Simulation summary

the gas-phase dissociative ionization e⁻ + Cu(OH)(dmap) → Cu(OH)⁺ + dmap + 2 e⁻ (dmap: 1-dimethylamino-2-propoxo) was studied in ωB97M-V//ωB97X-D3(BJ) (remark: not checked against measurements), where its reaction threshold energy from thermochemistry at 0 K equals 12.47 eV. The reaction O-H* + SiMe3(OMe) → O-SiMe2(OMe)* + CH4 (first ligand exchange) on amorphous SiO2 with an areal OH density of 4.1 groups/nm² (surface cell area 1.45 nm²) was studied in ωB97M-V//r²SCAN+rVV10 (remark: not checked against measurements; one patch of a glass that a learned potential made; the reference surface relaxed to a lower form), where its adsorption energy prior to reaction, negative for binding equals -1.05 eV, its reaction energy with both reactants and products at infinite separation equals -1.65 eV, its energy of reaction from isolated reactants to isolated products, at the best site identified equals -2.07 eV, its ΔE_rxn from the separated reactants to the adsorbed products, prior to desorption equals -1.93 eV and its E_des (product) equals 0.28 eV. the reaction of adsorbed TaHCl4 with adsorbed H to form adsorbed TaCl4 and adsorbed H2 on the Al-terminated (110) facet of Al3Ta was studied in optB88-vdW//rev-vdW-DF2 (remark: this method puts whole depositions too far uphill; the program warned about an electronic state), where its ΔE_rxn (species adsorbed separately) equals -0.25 eV. Within LDA, Sc- and F-doped o-HfO2 (Pca2₁), Sc on 6.25% of cation sites and F on 3.12% of anion sites (zero stress, single Hf30Sc2O62F2 SQS, homogeneous polarization switching via Pbcm, O ions crossing the cation planes) (remark: the same calculation in r2SCAN+rVV10 missed its lab check; real films switch at far lower fields) is found to have an intrinsic coercive field from the maximum slope of the switching path, forward of 17.9 MV/cm and an E_c,int from the path's maximum slope, backward direction of 17.8 MV/cm. A surface Al atom (bonded to 6 Ru and 2 Al, and to N and Ta of the adsorbate; 0.2 Å above the adsorbate-free surface's top heavy atom) beside reacted Ta(NMe2)5 (split into C8H24N4Ta (on Al and Ru), C2H5N (on Al and Ru) and H (on Ru)) on bare (110) face of RuAl (at a coverage of 1.00/nm²) was studied in r²SCAN ΔSCF on r²SCAN+rVV10 geometries (remark: its lab check passed, but had no case like this; its calibration, in a metal, may not carry over; other products may be lower), where its Al 2p3/2 core-level binding energy relative to E_F (calibrated against one experimental peak) equals 72.55 eV. the reaction Co(acac)3* → Co(acac)2* + acac* on Si-terminated CoSi2(111) (acac: acetylacetonate) was studied in r²SCAN+rVV10//rev-vdW-DF2 (remark: the same calculation in rev-vdW-DF2 missed its lab check; DFT didn't follow the whole path), where its barrier height from the adsorbed reactant to the transition state equals 1.00 eV and its saddle-point energy with respect to the gaseous reactant equals -0.28 eV. gaseous SiOBr (name: bromooxosilicon) was studied in binary-encounter-Bethe (BEB) theory on Hartree-Fock orbitals with an ωB97M-V threshold (remark: not checked against measurements), where its ionization rate constant K_iz for Maxwellian electrons at T_e = 2 eV equals 1.5e-16 m³/s, its ionization rate constant K_iz for Maxwellian electrons at T_e = 3 eV equals 1.4e-15 m³/s, its ionization rate constant K_iz for Maxwellian electrons at T_e = 5 eV equals 9.8e-15 m³/s and its ionization rate constant K_iz for Maxwellian electrons at T_e = 10 eV equals 5.3e-14 m³/s. Within HSE06, v_O in zircon-type O4SiZr (charge -1, spin 1/2, about Cs symmetry, nucleus: Zr with 7 O at 2.21 to 2.37 Å, with the most spin) (remark: hardly checked against measurements for such a metal; much of the isotropic part may be the PAW potential's error; the isotropic part is numerically unsure by about 3 MHz; the orbital term is left out, and may be large; the isotropic part lacks core polarization) is found to have a smallest-magnitude principal value of the ⁹¹Zr hyperfine tensor of 113 MHz, a ⁹¹Zr hyperfine interaction tensor eigenvalue of second-largest magnitude of 114 MHz and a largest-magnitude principal value of the ⁹¹Zr hyperfine tensor of 184 MHz. the gas-phase ligand exchange Pt(MeCp)(CH3)3 + Zn(C2H5)2 → Pt(C2H5)(MeCp)(CH3)2 + Zn(C2H5)(CH3) was studied in ωB97M-V//ωB97X-D3(BJ), where its Eckart tunnelling correction κ for the highest-energy TS at 100 °C equals 1, its Eckart tunnelling correction κ for the highest-energy TS at 200 °C equals 1, its Eckart tunnelling correction κ for the highest-energy TS at 300 °C equals 1 and its Eckart tunnelling correction κ for the highest-energy TS at 400 °C equals 1. the TiBr2 adsorbate on (021)-oriented C49 TiSi2 terminated by its Si plane (lattice constants a < c < b) was studied in rev-vdW-DF2, where its minimum adsorbate–surface Ti–Si distance equals 2.49 angstrom, its shortest bond from adsorbate Ti to surface Ti equals 3.06 angstrom, its minimum adsorbate–surface Br–Ti distance equals 2.89 angstrom and its longest intra-adsorbate Ti-Br bond length equals 2.57 angstrom. the reaction Mo(N(CH3)2)4(NH)* → Mo(N(CH3)2)3(NH)* + N(CH3)2* on Mo/N-terminated β-Mo2N(001) was studied in rev-vdW-DF2 (remark: this method missed its lab check), where its barrier height from the adsorbed reactant to the transition state equals 0.30 eV. Within scalar-relativistic r²SCAN, an isolated neutral Ca–Fe atom pair (state: lowest found, energy reference: free atoms) (remark: not checked against measurements) is found to have a two-body interaction energy at 0.2 Å separation of 9802.8 eV, a two-body interaction energy at 0.25 Å separation of 6094.6 eV, a two-body interaction energy at 0.3 Å separation of 3928.3 eV, a two-body interaction energy at 0.35 Å separation of 2627.6 eV, a two-body interaction energy at 0.4 Å separation of 1831.2 eV and a two-body interaction energy at 0.45 Å separation of 1327.5 eV. polar orthorhombic (Pca21) ZrO2 with Sn on 18.8% of the cation sites (stress-free, one quasi-random Zr26Sn6O64 cell, uniform polarization reversal with oxygen crossing the cation planes, through Pbcm) was studied in r²SCAN+rVV10, where its mean distance moved by the anions relative to the cations equals 0.778 angstrom and its average dynamical charge per anion along the switching path equals -2.05 e. Within r²SCAN+rVV10, La-doped 180° (010) domain wall (La on the Hf site) in the polar orthorhombic Pca2_1 phase of Hf0.5Zr0.5O2 (with the tetragonal pattern kept and the polar layers in register, cations ordered in planes that alternate along c, at +1% biaxial strain across the polar axis, charge -1, defect at (0, 0, 0) of the non-polar parent's cell, one defect per 53 Å² of wall, wall moving with oxygen staying in its cation tetrahedron) (remark: not checked against measurements; uncorrected for its images' field, which can attract the wall) is found to have an energy barrier for the DW to step through the point defect, easy direction of motion of 0.092 eV, an activation energy of the single wall step that crosses the defect, taken in the harder direction of 0.351 eV, a highest overall energy barrier for domain-wall motion past the defect in the easier direction of 0.352 eV and an overall DW propagation barrier across the defect site (harder direction) of 0.430 eV. AlMe2Cl adsorbed on bare Si(100), with buckled dimers (p(2×2)) (undissociated, 0.85 molecules/nm²) was studied in r²SCAN+rVV10 (remark: this method missed its lab check; partly dissociated, with a bond stretched by over 18%; counts from the monomer, though the vapour can be largely dimers; at best metastable, as a reacted form is lower in r2SCAN+rVV10), where its adsorption energy, negative when adsorption is favourable equals -1.98 eV. one Mo atom on suspended single-layer 1H-WSe2 with one O substituting for Se on the upper side (relaxed adsorption geometry, approach from above, periodic sheet of 81 atoms) was studied in r²SCAN+rVV10, where its HOMO energy relative to the vacuum level on the atom's side equals -4.21 eV and its E_LUMO vs. vacuum level on the side with the atom equals -3.77 eV.